Simulation summary

harmonic transition-state theory on RPBE//rev-vdW-DF2 gives the reaction AlH(Me-amd)* → AlH* + Me-amd* on Al/Cu-terminated η2-CuAl(001) (axes b < c < a) (Me-amd: N,N'-dimethylacetamidinate) a log10(k$_1$/s⁻¹), forward step, T = 200 °C of 6.0, a log10(k$_1$/s⁻¹), forward step, T = 300 °C of 7.3, a log10(k$_1$/s⁻¹), forward step, T = 400 °C of 8.3 and a log10 of the reverse rate coefficient in s⁻¹ per surface site at 300 °C, for unit coverages of the reacting species of 4.4.
harmonic transition-state theory on optB88-vdW//rev-vdW-DF2 gives the reaction AlCpI2* → AlCpI* + I* on Al-terminated NiAl(100) (remark: the same calculation in rev-vdW-DF2 missed its lab check on barriers; an adsorbate's ring lies on the surface, and has nearly left its metal) a log10(k$_1$/s⁻¹), forward step, T = 200 °C of 11.4, a log10(k$_1$/s⁻¹), forward step, T = 300 °C of 11.6, a log10(k$_1$/s⁻¹), forward step, T = 400 °C of 11.7 and a log10 of the reverse rate coefficient in s⁻¹ per surface site at 300 °C, for unit coverages of the reacting species of 8.2.
harmonic transition-state theory on RPBE//rev-vdW-DF2 gives the elementary step Co(CO)$_3$(NO)* → Co(CO)$_3$* + NO* over the Si termination of CoSi$_2$(111) in the presence of preadsorbed hydrogen (8.1 atoms/nm²) (A = 1.12 nm²) (remark: the layer rearranges into a lower form than its reference; counts from the reactant's rearranged layer; the top may be too high, as its layer is in a higher form than the reactant's; DFT didn't follow the whole path; may be too fast, as any rise to the separated fragments isn't counted; the reactant is unbound in this method, so this means little) a log10(k$_1$/s⁻¹), forward step, T = 200 °C of -1.2, a log10(k$_1$/s⁻¹), forward step, T = 300 °C of 1.0 and a log10(k$_1$/s⁻¹), forward step, T = 400 °C of 2.5.
harmonic transition-state theory on optB88-vdW//rev-vdW-DF2 predicts that the reaction CO2* → CO* + O* on Ir(100) (remark: the same calculation in rev-vdW-DF2 missed its lab check on barriers) has a log10(k$_1$/s⁻¹), forward step, T = 200 °C of 13.0, a log10(k$_1$/s⁻¹), forward step, T = 300 °C of 13.1, a log10(k$_1$/s⁻¹), forward step, T = 400 °C of 13.1, a log10 of the reverse rate coefficient in s⁻¹ per surface site at 300 °C, for unit coverages of the reacting species of 3.2 and a base-10 logarithm of the reactive sticking coefficient at 300 °C of -1.6.